First-principles data

clean Cu(110) surface, N atom (in NH2; bonded to 2 H, and to 2 Cu of the surface) of the adsorbed product of the step NH3 → NH2* + H* (NH3 dissociates at a bond to H), surface coverage 0.93 nm⁻² by RPBE ΔSCF on r²SCAN+rVV10 geometries (remark: the product may have lower forms) -> core-level N 1s binding energy (from the Fermi level, calibrated to one measured line) 397.63 eV
TiN(111)/orthorhombic Hf0.5Zr0.5O2/TiN(111) stack with 5.6 additional O atoms per nm², added N atom (bonded to 3 Ti at 2.08 to 2.12 Å and 1 Zr at 2.10 Å; 1.3 Å outside the electrode's outer plane that the polarization points away from) at N on O's site (1.3 Å outside the electrode's outer plane that the polarization points away from) in a stack by PBEsol ΔSCF on r²SCAN geometries (remark: atoms' shifts narrowly missed their lab check; one small model of the interface; the oxide has a head-to-head domain wall) -> core-level N 1s binding energy (from the Fermi level, calibrated to one measured line) 396.89 eV, core-level N 1s binding-energy shift (relative to the mean line inside the electrode without the defect) -0.35 eV, initial-state part of the N 1s shift (relative to the mean line inside the electrode without the defect) -0.39 eV, final-state (screening) part of the N 1s shift (relative to the mean line inside the electrode without the defect) 0.04 eV
(0001)-oriented β-Si3N4 with surface concentrations of 6.0 × 10¹⁴ OH/cm² and 6.0 × 10¹⁴ NH/cm², surface N atom (bonded to 2 H and 2 Si; donating an H bond to Cl, donating 2 H bonds to O; 1.3 Å below the adsorbate-free surface's top heavy atom) beside intact adsorbed TaCl5, surface coverage 0.67 nm⁻² by PBEsol ΔSCF on r²SCAN+rVV10 geometries (remark: its lab check passed, but had no case like this; the surface is metastable, as it has a lower form; a bond of the surface opens) -> core-level N 1s binding energy (from the vacuum level of the adsorbate-free surface, calibrated to one measured line) 405.61 eV, core-level N 1s binding-energy shift (relative to the substrate's own line) 2.69 eV
amorphous SiO2 on amorphous InGaZnO4 (model 2), added N atom (bonded to 1 Ga at 1.90 Å, 1 Zn at 1.92 Å and 2 In at 2.07 to 2.36 Å; 1.6 Å into the amorphous InGaZnO4 from the interface) at an O vacancy with 2 N in place of 2 O beside it (charge 0; 2.6 Å into the amorphous InGaZnO4 from the interface) in a stack by PBEsol ΔSCF on HSE06 geometries (remark: atoms' shifts narrowly missed their lab check; one small model of the interface; includes a wider rearrangement of the stack; atoms move off their sites) -> core-level N 1s binding energy (from the valence band maximum of amorphous InGaZnO4, calibrated to one measured line) 395.22 eV
(2×1)-reconstructed Si(100) surface with one Si–NH2 and one Si–H per dimer, all Si–NH2 on the same side of the row, surface N atom (bonded to 2 H and Si, and to Ga of the adsorbate; donating an H bond to N; 0.1 Å below the adsorbate-free surface's top heavy atom) beside intact adsorbed GaMe3, surface coverage 0.85 nm⁻² by HSE06 ΔSCF on r²SCAN+rVV10 geometries (remark: its lab check passed, but had no case like this) -> core-level N 1s binding energy (from the vacuum level of the adsorbate-free surface, calibrated to one measured line) 402.99 eV
(010)-oriented monoclinic HfO2 between two (001)-oriented TiN electrodes with O added at an areal density of 3.7 nm⁻², N atom (bonded to 5 Ti at 2.09 to 2.27 Å and 1 La at 2.87 Å; bonded to the added La; in the electrode's outer plane) at La on Hf's site (2.8 Å into the monoclinic HfO2(010) from the electrode's outer plane) in a stack by LAK ΔSCF on r²SCAN geometries (remark: atoms' shifts narrowly missed their lab check; one small model of the interface) -> core-level N 1s binding energy (from the Fermi level, calibrated to one measured line) 396.56 eV, core-level N 1s binding-energy shift (relative to the mean line inside the electrode without the defect) -0.53 eV
clean W(110) surface, N atom (bonded to 2 C and Zr, and to W of the surface; one of 3 alike) of intact adsorbed Zr(NMe2)4, surface coverage 0.88 nm⁻² by PBEsol ΔSCF on r²SCAN+rVV10 geometries (remark: its lab check passed, but had no case like this; at best metastable, as a reacted form is lower) -> core-level N 1s binding energy (from the Fermi level, calibrated to one measured line) 398.80 eV
(010)-oriented monoclinic ZrO2 between two (001)-oriented TiN electrodes with O added at an areal density of 5.5 nm⁻², added N atom (bonded to 1 N at 1.36 Å, 2 Ti at 2.00 to 2.03 Å and 1 Zr at 2.35 Å; 0.7 Å outside the electrode's outer plane) at N on O's site (0.7 Å outside the electrode's outer plane) in a stack by r²SCAN ΔSCF (remark: atoms' shifts narrowly missed their lab check; one small model of the interface; includes a wider rearrangement of the stack; atoms move off their sites) -> core-level N 1s binding energy (from the Fermi level, calibrated to one measured line) 397.48 eV, core-level N 1s binding-energy shift (relative to the mean line inside the electrode without the defect) 0.30 eV
amorphous Ta2O5 with a surface OH density of 4.7 nm⁻², N atom (in C8H26HfN4; bonded to 2 C and Hf; one of 2 alike) of reacted Hf(NMe2)4 (turned into C8H26HfN4 (with H2 from the slab, on O)), surface coverage 0.79 nm⁻² by HSE06 ΔSCF on r²SCAN+rVV10 geometries (remark: its lab check passed, but had no case like this; one small patch, and a learned potential made the glass; the surface is metastable, as it has a lower form; other products may be lower) -> core-level N 1s binding energy (from the vacuum level of the adsorbate-free surface, calibrated to one measured line) 402.78 eV
clean, distorted cubic TaN(100) surface, N atom (bonded to C and W) of intact adsorbed W(NtBu)2(NMe2)2, surface coverage 0.65 nm⁻² by PBEsol ΔSCF on r²SCAN+rVV10 geometries (remark: its lab check passed, but had no case like this; the thin slab distorts; the surface is metastable, as it has a lower form; the slab is probably too thin, so it may be 0.4 eV off; at best metastable, as a reacted form is lower; a bond of the surface opens) -> core-level N 1s binding energy (from the Fermi level, calibrated to one measured line) 397.07 eV, core-level N 1s binding-energy shift (relative to the substrate's own line) -1.57 eV
hydroxylated monoclinic ZrO2(-111), with 4.5 bridging OH per nm², N atom (bonded to 2 C and Hf, and to Zr of the surface; one of 2 alike) of intact adsorbed HfCp(NMe2)3, coverage 0.75 per nm² by HSE06 ΔSCF on r²SCAN+rVV10 geometries (remark: its lab check passed, but had no case like this; partly dissociated, with a bond stretched by over 18%; at best metastable, as a reacted form is lower; a bond of the surface opens) -> core-level N 1s binding energy (from the vacuum level of the adsorbate-free surface, calibrated to one measured line) 402.59 eV
bare NiSi(010), in the setting Pnma, whose b is the shortest axis, N atom (bonded to 2 C and Zr, and to Si of the surface; one of 2 alike) of intact adsorbed Zr(NEtMe)4, coverage 0.44 per nm² by r²SCAN ΔSCF on r²SCAN+rVV10 geometries (remark: its lab check passed, but had no case like this; the thin slab distorts; the surface is metastable, as it has a lower form; partly dissociated, with a bond stretched by over 18%) -> core-level N 1s binding energy (from the Fermi level, calibrated to one measured line) 398.89 eV